First-principles data

formula, space group, functional, result
Mo3C2, P63/mmc, r²SCAN, volume 11.5 Å³/atom
Pd3FeC, R-3m, r²SCAN, density 9.33 g/cm³; energy above competing phases 471 meV/atom; cohesive energy 4.57 eV/atom; states at Fermi level 0.68 per eV per atom